We ran r2SCAN on AuNi3N (space group P63/mmc, No. 194) and found that its formation energy is 0.06 eV per atom.